Compound; Symmetry; Method; Computed Eg [eV]
BaZn8S9; P-4m2; HSE06; 2.59
KTlCuCl3; Cmcm; optB86b-vdW; 1.71